First-principles data

With LDA, we obtain for ScLa2AlO6 [#148] (remark: doubtful) a hole conductivity effective mass (directional harmonic mean) of 1.011 m₀.
With mBJ, we obtain for aluminum orthotantalate (AlTaO4) [#65] a hole conductivity effective mass (directional harmonic mean) of 1.892 m₀.
Calculations on CaBi2O6 [Pmn21] with mBJ yield a hole conductivity effective mass (directional harmonic mean) of 3.457 m₀.
With r2SCAN+D3(BJ), we obtain for a nanosheet of NbMoReS6 [#8] (3L) a hole conductivity effective mass (directional harmonic mean) of 1.056 m₀.
Calculations on Al4AsP3 [P-43m] with AM05 yield a hole conductivity effective mass (directional harmonic mean) of 0.304 m₀.
Calculations on WMo2S3Se3 [#8] with rev-vdW-DF2 yield a hole conductivity effective mass (directional harmonic mean) of 0.763 m₀.
Calculations on NaLaHf2O6 [I-42m] with GGA-PBEsol yield a hole conductivity effective mass (directional harmonic mean) of 1.138 m₀.
Calculations on CdZnMo2O8 [P2] with LDA (remark: doubtful) yield a hole conductivity effective mass (directional harmonic mean) of 1.634 m₀.
Calculations on CsGaS2-mC16 with SCAN yield a hole conductivity effective mass (directional harmonic mean) of 2.158 m₀.
Calculations on WMo3TeS4Se3 [#6] with LAK yield a hole conductivity effective mass (directional harmonic mean) of 0.937 m₀.
With GGA-PBEsol, we obtain for Al2ZrO5 [Cmcm] a hole conductivity effective mass (directional harmonic mean) of 1.126 m₀, a G_VRH of 78.29 GPa, a VRH-averaged elastic modulus E of 203.2 GPa, a highest phonon frequency at q = 0 for the cell used in the calculation of 837.5 cm^-1, a Voigt-Reuss-Hill Poisson ratio ν_VRH of 0.298 and a longitudinal wave velocity of the polycrystalline aggregate of 8.047 km s⁻¹.
With GLLB-SC, we obtain for Mg5HgSSe5 [#8] (remark: doubtful) a hole conductivity effective mass (directional harmonic mean) of 0.940 m₀.
Calculations on Mg2Zn2Si4P5N3 [P1] with r²SCAN yield a hole conductivity effective mass (directional harmonic mean) of 0.784 m₀.
Calculations on Na2Li2TaNb3O12 [#146] with GGA-PBE yield a hole conductivity effective mass (directional harmonic mean) of 2.442 m₀.
Calculations on sulvanite-type Cu3NbS4 [P-43m] with r2SCAN+D3(BJ)-ATM yield a hole conductivity effective mass (directional harmonic mean) of 0.789 m₀.
Calculations on Cs2PtCl3I3 [#160] with GGA-PBEsol yield a hole conductivity effective mass (directional harmonic mean) of 1.208 m₀.
With PBE+D3, we obtain for SnSi3O8 [P2] a hole conductivity effective mass (directional harmonic mean) of 1.317 m₀.
With AM05, we obtain for In3SbS4 [I-43m] (remark: doubtful: the gap is so narrow that the bands may be inverted) a hole conductivity effective mass (directional harmonic mean) of 0.407 m₀.
Calculations on Mg5CdSe4S2 [#8] with GLLB-SC yield a hole conductivity effective mass (directional harmonic mean) of 0.706 m₀.
With GGA-PBE, we obtain for ScIn3O6 [#7] (remark: doubtful) a hole conductivity effective mass (directional harmonic mean) of 1.785 m₀.
With GGA-PBE, we obtain for InGaTe5 [#82] a hole conductivity effective mass (directional harmonic mean) of 0.465 m₀ and a ΔE_mix vs. I4/m Ga2Te5 and I4/m In2Te5 of 4.317 meV per atom.
With PBE+D3(BJ), we obtain for a nanosheet of orthorhombic plumbous oxide (1-layer slab) a hole conductivity effective mass (directional harmonic mean) of 1.526 m₀.
With rev-vdW-DF2, we obtain for a nanosheet of Hf3ZrS5Se3 [#6] (1-layer slab) a hole conductivity effective mass (directional harmonic mean) of 0.202 m₀.
Calculations on zinc silicon nitride (ZnSiN2) [#160] with GGA-PBE yield a hole conductivity effective mass (directional harmonic mean) of 0.552 m₀, a G_VRH of 90.32 GPa, a VRH-averaged elastic modulus E of 230.2 GPa, a c11 of 315.0 GPa and a c12 of 112.1 GPa.